{"formula": "amorphous Al2O3 with a surface OH density of 7.2 nm⁻²", "case": "C atom (bonded to 2 H, N and C) of intact adsorbed (3-aminopropyl)triethoxysilane, coverage 0.45 per nm²", "xc": "HSE06 ΔSCF on r²SCAN+rVV10 geometries", "remark": "its lab check passed, but had no case like this; one small patch, and a learned potential made the glass; the surface is metastable, as it has a lower form", "BE(C 1s) relative to E_vac of the surface prior to adsorption (single-line experimental calibration) [eV]": 291.30}
{"formula": "gas-phase dissociative ionization e⁻ + TiCl3(Me-amd) → TiCl2(Me-amd) + Cl⁺ + 2 e⁻", "case": "Me-amd: N,N'-dimethylacetamidinato", "xc": "PBE0-D3(BJ)//ωB97X-D3(BJ)", "remark": "not checked against measurements", "0 K thermochemical limit for the reaction [eV]": 16.30}
{"formula": "freestanding HfO2 thin film with (111) orientation and 5 cation layers derived from the R3 bulk structure", "case": "indexed on a 5.1 × 5.1 × 5.1 Å cell, with 2 × (O replaced by 2 F) on each face per 44 Å² cell, faces named by its polarization as cut", "xc": "r²SCAN+rVV10", "remark": "not checked against measurements; the film left that phase as it relaxed, and what it became depends on the search", "mean bond length of F bound to 1 cation (at the polarization's negative face) [Å]": 1.89, "mean Bader charge of F bound to 1 cation (at the polarization's negative face) [e]": -0.67, "mean d(M–F_2c) at the P⁻ surface [Å]": 2.13, "Bader charge averaged over F atoms bound to 2 cations on the face with negative polarization charge [e]": -0.75, "mean d(M–O_3c) at the P⁻ surface [Å]": 2.09, "Bader charge averaged over O atoms bound to 3 cations on the face with negative polarization charge [e]": -1.30}
{"formula": "gas-phase dissociation Se(NH2)(NHtBu) → Se(NH2) + NHtBu", "xc": "B2GP-PLYP-D3(BJ)//ωB97X-D3(BJ)", "remark": "not checked against measurements", "dissociation energy at 0 K [eV]": 2.16}
{"formula": "cubic silicon (Si)", "sg": "Fd-3m", "case": "As interstitial at the 30° Shockley partial dislocation, Burgers vector 1/6⟨112⟩, line along ⟨110⟩, glide plane (111), core structure: glide set, with its core atoms paired along the line, one defect per 15.4 Å of line", "xc": "r²SCAN", "d_min(As–X) in bulk, X = any neighboring atom, charge state 0 [Å]": 2.26, "q_Löwdin(As), bulk, defect charge 0 [e]": -0.04, "Hirshfeld μ(As), bulk site, charge state 0 [Bohr magnetons]": 0.35, "ΔV_rel (bulk, q = 0) [Å^3]": 19.9}
{"formula": "GaN(0001) with 0.75 ML F (relative to top-layer Ga)", "case": "ligand transfer F* + Si(CH3)4 → CH3* + SiF(CH3)3, which hands CH3 to a top Ga atom (originally bonded to 3 N and 3 F), 1.40 nm² cell", "xc": "HSE06-D3(BJ)//r²SCAN+rVV10", "remark": "r2SCAN+rVV10 missed its lab check on barriers; a higher saddle may lie on the way; a more strongly bound state lies off this path; other bonds change too; the polar slab has an unscreened field", "effective barrier including desorption, defined as the largest rise from any state to a later state [eV]": 1.18}
{"formula": "amorphous In-Zn-O with In:Zn = 2:1", "case": "O atom (bonded to 2 In and 1 Zn; 3.10 Å from the defect) at interstitial H (charge -1; as a hydroxyl; nearest metals Zn at 2.4 Å, In at 2.8 Å, In at 2.9 Å, In at 3.0 Å and In at 3.1 Å)", "xc": "HSE06 on r²SCAN geometries", "remark": "such values missed their lab check; a learned potential made the glass; metals trap two of the electrons, and in HSE06 such forms are almost never as stable as charge +1", "¹⁷O quadrupolar coupling constant C_Q [MHz]": 3.45}
{"formula": "wurtzite aluminum nitride", "case": "Ge_{Al}–C_{N} complex, charge -1, spin 1/2, about Cs symmetry, nucleus: Al with 4 N at 1.85 to 1.91 Å, 3.16 Å from the atom with the most spin, mean of 2 alike", "xc": "HSE", "remark": "this charge is never the stable one", "²⁷Al nuclear quadrupole coupling constant (NQCC) [MHz]": -2.85, "quadrupolar asymmetry parameter η_Q": 0.83, "net unpaired spin inside the atomic Voronoi polyhedron [electrons]": 0.009, "s-projected spin magnetization within the atom's PAW sphere [electrons]": 0.001, "local p-channel spin population (PAW-sphere projection) [electrons]": 0.002, "d-orbital spin population in the atom's PAW sphere [electrons]": 0.002}
{"formula": "splitting of surface-bound IrF6 into surface-bound IrF5 and F on the Al/Ir-terminated (110) face of IrAl already carrying 15.6 adsorbed iridium atoms per square nanometer", "case": "1.02 nm² cell", "xc": "RPBE//rev-vdW-DF2", "remark": "DFT didn't follow the whole path", "reaction barrier measured from the adsorbed reactant [eV]": 0.94, "transition-state energy relative to the gas-phase reactant [eV]": -0.55, "transition-state destabilization relative to the clean surface, both energies referenced to the gas (positive = less stable) [eV]": 2.04}
{"formula": "ZrO2:(Al,Ta) in the polar Pca2₁ phase, on 6.25% and 6.25% of cation sites respectively", "case": "clamped to the polar phase's (001) plane at +2% biaxial strain, in its own lowest orientation, one quasi-random Zr28Al2Ta2O64 cell", "xc": "r²SCAN+rVV10", "remark": "not checked against measurements", "total energy referenced to the monoclinic film [meV per formula unit]": 47.9}
{"formula": "gas-phase abstraction Ir(acac)3 + CH3 → Ir(CH3C(O)CHC(CH2)O)(acac)2 + CH4", "case": "acac: acetylacetonate", "xc": "ωB97M-V//ωB97X-D3(BJ)", "remark": "this method missed its lab check on activation energies", "H(TS) − H(separated reactants) at 298 K on the doublet (S = 1/2) surface [kJ/mol]": 37.8}
{"formula": "Al(Me-amd)Cl2 surface species on Al/Sc-terminated Al3Sc(111)", "case": "Me-amd: N,N'-dimethylacetamidinate", "xc": "rev-vdW-DF2", "remark": "this method missed its lab check on binding energies; a pose with a barely broken bond is lower; some starts fell apart, so it may be short-lived", "harmonic Gibbs free energy of adsorption at 10 Pa and 200 °C [eV]": 0.01, "harmonic Gibbs free energy of adsorption at 10 Pa and 300 °C [eV]": 0.31}
{"formula": "fourth transition state in the aqueous cleavage of the Si-O bond of Si(C(CH3)3)(OH)2-OSiH3 (a cluster model of a low-k film or a silane's monolayer) by HF with H3O⁺", "case": "3 further explicit waters, etchant at 1 mol/L, its parts already together, associative path; at this point: Si-O breaks", "xc": "ωB97M-V/SMD//B3LYP-D4", "WBI of the Si–O bond to the leaving group": 0.16, "partial charge on the central Si from IAO population analysis [e]": 1.82, "IAO atomic charge on the departing O atom [e]": -0.87}
{"formula": "rock salt ZnO with Mn on 33.3% of the cation sites", "case": "stress-free, one quasi-random Zn32Mn16O48 cell", "xc": "r²SCAN+rVV10", "remark": "not checked against measurements", "cell length a [Å]": 4.313}
{"formula": "NaCl-type GaN with 8.33% Mg and 8.33% Sn substitution on the cation sublattice", "case": "stress-free, one quasi-random Ga40Mg4Sn4N48 cell", "xc": "HSE06 on r²SCAN+rVV10 geometries", "remark": "this method missed its lab check", "theoretical VBM–CBM gap (counting any defect levels) [eV]": 2.2}
{"formula": "SiH3N(CH3)2 adsorbed on (112)-oriented, Si-terminated tetragonal MoSi2 after prior adsorption of 5.6 I atoms/nm²", "case": "1.24 nm² cell", "xc": "RPBE//rev-vdW-DF2", "remark": "the same calculation in rev-vdW-DF2 missed its lab check on clean surfaces; the surface itself rearranges; the layer rearranges into a higher form than its reference, and a lower one may exist; the search may have missed a lower arrangement of the layer", "adsorption energy E_ads (negative = bound) [eV]": 1.80, "E_ads − E_ads(clean surface), positive if weaker [eV]": 2.02}
{"formula": "amorphous In-Ga-Zn oxide (In:Ga:Zn = 3:2:1)", "case": "In atom (with a share of the trapped electrons; neighbours O at 2.13, 2.14, 2.37 and 2.54 Å; nearest metal In at 2.88 Å; 3.0 Å from the defect) at interstitial H (charge -1; as a hydroxyl; nearest metals Zn at 2.4 Å, Zn at 2.6 Å, Ga at 2.7 Å, In at 2.7 Å and In at 3.0 Å)", "xc": "r²SCAN", "remark": "not checked against measurements; a learned potential made the glass; metals trap two of the electrons, and in HSE06 such forms are almost never as stable as charge +1; includes a lasting rearrangement of the glass; without the cell's charged background, about 0.2 eV higher per unit of positive charge; with the core hole its sign may differ", "initial-state chemical shift of the In 1s binding energy from its mean in the defect-free film [eV]": 0.66, "initial-state indium 1s core-electron binding energy minus that of the same atom without the defect [eV]": 0.31}
{"formula": "cubic gallium arsenide (GaAs)", "sg": "F-43m", "case": "vacancy on the Ga sublattice at the Ga core of the perfect 60° dislocation, Burgers vector 1/2⟨110⟩, line along ⟨110⟩, glide plane (111), core structure: glide set, with a 5/7 ring and a single period, one defect per 16.0 Å of line", "xc": "r²SCAN", "separation between the most favourable binding site and the centre of the dislocation core in charge state -1 [Å]": 1.0}
{"formula": "HfZrO4", "sg": "Pc", "case": "W on Hf's site next to a vacancy of Hf, polar orthorhombic phase, Hf and Zr in alternate (001) planes, charge -3, spin 1/2, about C1 symmetry, nucleus: Zr with 7 O at 2.03 to 2.26 Å, 3.42 Å from the atom with the most spin", "xc": "HSE", "remark": "hardly checked against measurements for such a metal; the isotropic part lacks core polarization", "⁹¹Zr dipolar hyperfine term T (A∥ = a_iso + 2T) [MHz]": -0.68}
{"formula": "single S atom inserted into amorphous Ti35Si22N43", "case": "in one cell, at the highest saddle of the easiest endless path, with nearby atoms Ti 2.29, Ti 2.30, Si 2.39, Ti 2.46, Si 2.59 Å away, without zero-point energy", "xc": "PBEsol on rescaled r²SCAN geometries", "remark": "not checked against measurements; for H in metallic glasses such barriers are mostly above the measured ones; a learned potential made the glass", "per-atom permeation barrier with respect to gaseous triplet S2 [eV]": 0.51}
{"formula": "W–O bond cleavage in WO2(OH)-OWO2OH (a cluster model of WO3) by H3PO4 in aqueous solution", "case": "4 further explicit waters, etchant at 1 mol/L, a path on which the metal first binds the new group", "xc": "ωB97M-V/C-PCM//B3LYP-D4", "remark": "this method missed its lab check; B3LYP-D4 and ωB97M-V disagree, so the saddle may be misplaced; the metal has fewer neighbors than in many solids, so may react far more easily than its film; the metal may hold too few waters; ωB97M-V's barriers on metals are below measured ones; forms with a further bridge, which can be much lower, were left out", "ΔG‡(25 °C, largest rise from reactants or any earlier minimum) [kJ/mol]": 85.0, "log10 of the Eyring rate constant per bond (s⁻¹) at 25 °C and 1 M etchant": -2.1}
{"formula": "nitrogen vacancy with an added hydrogen atom near the interface of Al2O3 deposited on GaN(0001)", "case": "1.5 Å into the GaN from interface 1, the Ga face, (0001), of GaN against Al2O3", "xc": "HSE", "remark": "one site in one model; includes a wider rearrangement of the stack; its depth differs with its charge; not checked against measurements", "binding energy with respect to atomic H (positive = exothermic binding), q = 0 → 0 [eV]": 2.53, "binding energy with respect to atomic H (positive = exothermic binding), q = -1 → -1 [eV]": 1.76, "binding energy with respect to atomic H (positive = exothermic binding), q = -2 → -2 [eV]": 2.45}
{"formula": "gaseous SbPhCl2", "case": "name: dichloro(phenyl)antimony", "xc": "G0W0@ωB97X-D3(BJ)//ωB97X-D3(BJ)", "IE of occupied level 1, numbered from the top with degenerate levels merged [eV]": 9.6}
{"formula": "hydrolytic Si–N scission mediated by aqueous H2SO4 in a Si(NHSiH3)2F-NHSiH3 cluster representing silicon nitride", "case": "3 further explicit waters, etchant at 1 mol/L, its parts already together, associative path", "xc": "ωB97M-V/C-PCM//B3LYP-D4", "remark": "this method missed its lab check", "Gibbs free energy change ΔG from the free reactants to the 6th intermediate (adduct) at 25 °C [kJ/mol]": -1.2}